Computed values

post-reaction complex in the gas-phase reaction of HfI4 with Si(NH2)3 to give HfI3 and SiI(NH2)3, doublet; second reactant: a molecular model of a K centre, which is a threefold Si with an unpaired electron; surface modeled: silicon nitride
functional: ωB97M-V//ωB97X-D3(BJ)
remark: not checked against measurements; strong spin-orbit coupling is left out
ΔH(298 K) relative to separated reactants: -163.0 kJ/mol

the product complex of the gas-phase ligand exchange MoCl4 + Zn(C2H5)2 → Mo(C2H5)Cl3 + Zn(C2H5)Cl, triplet
functional: ωB97M-V//ωB97X-D3(BJ)
remark: not checked against measurements
ΔH(298 K) relative to separated reactants: -144.9 kJ/mol

product complex of the gas-phase reaction Hf(N(CH3)2)4 + cyclo[NHSiH2NHSiH2] → Hf(cyclo[NSiH2NHSiH2])(N(CH3)2)3 + HN(CH3)2, singlet; second reactant: a molecular model of a silazane ring of two Si; surface modeled: silicon nitride
functional: ωB97M-V//ωB97X-D3(BJ)
remark: not checked against measurements; a structure keeps a stray imaginary mode
ΔH(298 K) relative to separated reactants: -100.5 kJ/mol

the reactant complex of the gas-phase oxidative addition Ru(chd)(CO)2 + NH3 → RuH(NH2)(chd)(CO)2, singlet; chd: 1,3-cyclohexadiene
functional: r²SCAN-D4//ωB97X-D3(BJ)
remark: not checked against measurements
ΔH(298 K) relative to separated reactants: -96.3 kJ/mol

intermediate of the gas-phase ligand exchange Ni(CH2CHCH2)Cp + AlH3 → NiH(CH2CHCH2) + AlH2Cp, singlet state, old and new bonds both present
functional: PBE0-D3(BJ)//ωB97X-D3(BJ)
remark: not checked against measurements
ΔH(298 K) relative to separated reactants: -92.2 kJ/mol

the reactant complex of the gas-phase reaction WCl5 + cyclo[OSiH2OSiH2] → W(OSiH2OSiH2Cl)Cl4, doublet; second reactant: a molecular model of a siloxane ring of two Si; surface modeled: silica
functional: r²SCAN-D4//ωB97X-D3(BJ)
remark: not checked against measurements; strong spin-orbit coupling is left out
ΔH(298 K) relative to separated reactants: -91.2 kJ/mol

intermediate formed when ZnCl2 undergoes gas-phase ligand exchange with BH3 to yield ZnHCl and BH2Cl, singlet state, old and new bonds both present
functional: PW6B95-D3(BJ)//ωB97X-D3(BJ)
remark: not checked against measurements
ΔH(298 K) relative to separated reactants: -66.0 kJ/mol

reactant complex of the gas-phase ligand exchange Pt(CH3)2(cod) + BH3 → PtH(CH3)(cod) + BH2CH3, singlet; cod: 1,5-cyclooctadiene
functional: r²SCAN-D4//ωB97X-D3(BJ)
remark: not checked against measurements
ΔH(298 K) relative to separated reactants: -45.0 kJ/mol